When HfZrO<sub>4</sub> (space group P2<sub>1</sub>/c) is calculated with r2SCAN meta-GGA, the energy relative to the I41/a structure is 11.11 meV/atom.
When tetragonal scheelite BiVO4 (space group I41/a) (started as C2/c) is calculated with MACE-MPA-0 (machine-learned potential), the energy relative to the I41/a structure is 0.000 meV/atom.
When spinel ZnNi<sub>2</sub>O<sub>4</sub> is calculated with LDA+U (remark: doubtful: it includes the strain energy of another functional's geometry), the energy relative to the I41/a structure is 1.12 meV/atom.
We ran DFT (PBE) on MgCu<sub>2</sub>O<sub>4</sub> (space group I4<sub>1</sub>/amd) and found that its energy relative to the I41/a structure is 22.03 meV/atom.